DFT results

With PET-OMAD-S (machine-learned potential), we obtain for Ca3PClBr2 (#123) a formation energy from the elements of -1.93 eV atom⁻¹.
As measured, undoped BeO (P63mc) has a band gap of 10.6 eV. Calculations on Cd_{Be} in wurtzite BeO (#186) (1 in 18) with MGGAC yield a calculated widest band gap in the vicinity of the Fermi level of 6.389 eV and a calculated electronic gap between occupied and empty levels of 6.389 eV.
With DFT-PBEsol, we obtain for a (100)-oriented surface of MgCo2B2 (#139) (5.1 Å film) a workfunction of 4.63 eV.
With DFT-r2SCAN, we obtain for Zn substituting for Al (10-fold site) in LaMn4Al8 (C2/m) (1 in 16) (remark: not the ground state) an a-axis lattice constant of 10.41 Å, a b-axis lattice constant of 8.999 Å, a cell parameter along the c axis of 5.227 Å, a doped-site bond distance d_avg, averaged over the 10 nearest neighbours of 2.745 Å and an atomic volume change ΔΩ/Ω_0 of 0.235 %.
Calculations on Hf_{Ti} (site 1 of 3) in Ti5Rh3 (#123) (1 in 20) with DFT-r2SCAN yield a ΔE_sub of 0.06 eV.
Calculations on MoPd8 (#139) with MEAM (force field) yield a cell volume per atom of 14.8 Å^3/atom.
Calculations on SrAg2TeS (#63) with DFT-r2SCAN (remark: doubtful: the cell and its end members may not have kept one structure) yield a formation energy referenced to the I4/mmm phases of SrAg2Te2 and SrAg2S2 of 4.956 meV atom⁻¹.
Calculations on MoNiB2 (P21/m) with DFT-PBEsol (remark: without LO-TO splitting) yield a highest-frequency Γ mode without LO–TO splitting of 895 1/cm.
Calculations on Ti2TaGe2 (#127) with DFT-HSE06 yield a formation energy from the elements of -0.69 eV atom⁻¹.
With v2-sregTM, we obtain for a (10-10)-oriented surface of Bi2AsTe (#166) (6.5 Å film) (remark: doubtful) a D(E) averaged from about 0.2 eV below to about 0.2 eV above E_F of 0.464 states/eV per atom.
With DFT-HSE06, we obtain for the (010) surface of SrAu2SnSe4 (I222) (11.8 Å film) an EA of 3.95 eV.
With HSE12s, we obtain for In6AlP3As4 (Cm) a D(E) averaged from about 0.4 eV below to about 0.4 eV above E_F of 0.366 states/eV per atom.
With SevenNet-0 (machine-learned potential), we obtain for neutral Sn_{S} (site 1 of 2) in Cu2CdSnS3Se (#8) (32-atom cell, from the pure elements) a ΔE_f of 1.57 eV.
Calculations on neutral V_{Te} (site 3 of 4) in a sheet of ReTe2 (36-atom cell) with HISS (remark: doubtful) yield an EA of 3.71 eV.
With HSE12s, we obtain for Sc6PtTe2 (#157) a D(E) averaged from about 0.4 eV below to about 0.4 eV above E_F of 0.800 states/eV per atom.
Calculations on neutral Ir_{Al} in Ir4Ga3Al (#123) (32-atom cell, from the pure elements) with DFT-r2SCAN yield a ΔE_f of 3.83 eV.
With rev-vdW-DF2, we obtain for the (110) surface of TiS (I41md) (11.3 Å film) an EA of 3.48 eV.
With DFT-r2SCAN, we obtain for neutral V_{Ti} in Zr2TiGe2 (#127) (30-atom cell) a D(E) averaged from about 0.4 eV below to about 0.4 eV above E_F of 0.725 states/eV per atom.
Calculations on Sb_{Te} in a sheet of Mo2SSe2Te (25% Sb) with TASK (remark: doubtful) yield an EA of 5.01 eV.
Calculations on a neutral Fe vacancy (site 2 of 3) in HfTaFe4 (P-3m1) (36-atom cell, from the pure elements) with DFT-PBEsol yield a ΔE_f of 2.51 eV.
With EV93, we obtain for a sheet of Nb2W2O11 (R-3m) (1 layer) an IP of 8.58 eV.
With DFT-PBEsol, we obtain for the (11-20) surface of Cs2PbF6 (P-3m1) (6.4 Å film) an IP of 7.94 eV.
With PET-OMAD-S (machine-learned potential), we obtain for Pd4Ag2Au (C2) a formation energy from the elements of -0.04 eV atom⁻¹.
Calculations on Mn_{Si} (next to 3 Ge and 1 Sn) in Sn5Ge4Si3 (#156) (1 in 9) with DFT (LDA) (remark: doubtful: the moment doesn't fit the electron count, so bands are partly filled on this k-mesh) yield a total spin magnetic moment of the cell of 3.223 μB and a maximum spin magnetic moment on a single atom of 3.086 μB.